Crystal; Space group; Method; Minimum Ca–neighbor distance d_min [Å]
monoclinic Ca2SiO4; C2/c, monoclinic; DFT (r2SCAN); 2.241